Computed values

Ru(0001) with O preadsorbed in 25% of the hcp hollows (2×2) after an uptake of 4.0 × 10¹⁴ F atoms/cm², cell area 1.01 nm² / r²SCAN+rVV10 (remark: from a provisional projection) / mean ICOHP of the intact Ru–Ru back bonds before modification, for surface Ru bonded to 1 F of the added atoms -1.54 eV / mean ICOHP of remaining ruthenium–ruthenium back bonds after the modification at surface Ru attached to 1 added F -1.49 eV
initially bare RuAl(110), after adsorbing 12.0 N per nm², 1.00 nm² cell / r²SCAN+rVV10 (remark: a rebuilt layer, which a real surface needn't reach; from a provisional projection; r2SCAN+rVV10's magnetism here may be an artefact) / initial mean ICOHP of intact Al–Ru backbonds, surface Al later bonded to 1 added N -1.71 eV / back-bond strength as mean ICOHP after modification, intact Al–Ru bonds of surface Al bonded to 1 added N -1.55 eV